Computed values

Crystal; Space group; Method; Result
Y₄AgAl₃; #123; r2SCAN; "Y–Al nearest-neighbor distance 3.12 angstrom; Y–Ag nearest-neighbor distance 3.14 angstrom"
NiAu2GeO4; P2/m; r2SCAN+U; "occupation n_3d per Ni atom 8.2; band center ε_3d − E_VBM of occupied Ni states -4.03 eV; occupation n_5d per Au atom 9.5; band center ε_5d − E_VBM of occupied Au states -3.60 eV; occupation n_4s per Ge atom 0.6; band center ε_4s − E_VBM of occupied Ge states -9.87 eV"
TaVB4; Immm; r2SCAN; absolute value of the spin moment μ_S at the V site (SOC included) 0.74 μB
Ti₂TaMo; #216; r2SCAN with spin–orbit coupling; spin-only magnetisation 0.38 T